Compound & Symmetry & System & Method & Remark & Result \\
\hline
HfO2/SiO2 on Si0.5Ge0.5(001) strained to Si & - & O atom (bonded to 1 Si at 1.66 Å and 1 P at 1.66 Å with an angle of 151°; bonded to the added P; 0.1 Å into the Si0.5Ge0.5 from the Si0.5Ge0.5/SiO2 interface at the channel's upper face) at a Si dangling bond (backed by one Ge, one O and one Si) with P in place of the Si (charge 0; 0.5 Å into the Si0.5Ge0.5 from the Si0.5Ge0.5/SiO2 interface at the channel's upper face) in a stack & HSE06 ΔSCF & atoms' shifts narrowly missed their lab check; one small model of the interface; the alloy is an ordered stand-in; includes this model's interface dipole & O 1s binding energy shift with respect to the average peak position within the amorphous SiO$_{2}$ on top of the channel without the defect -0.95 eV \\
rutile SnO2 & P42/mnm & Ru on Sn's site, net spin 3 μB at charge +1 and 2 μB at charge 0 & HSE06 + one-dimensional multiphonon theory & other routes probably dominate; depends on where the coupling is taken; such values missed their lab check badly, and real capture can be far faster & direct multiphonon hole capture cross-section at 300 K, charge state 0 3.8e-19 cm²; direct multiphonon hole capture cross-section at 150 K, charge state 0 2.9e-19 cm²; direct multiphonon hole capture cross-section at 450 K, charge state 0 6e-19 cm²; hole capture coefficient C$_{p}$ at 300 K by direct multiphonon capture, initial charge state 0 3.8e-12 cm³/s; thermal activation energy of σ$_{p}$ near 300 K, hole capture by the defect in charge state 0 0.02 eV \\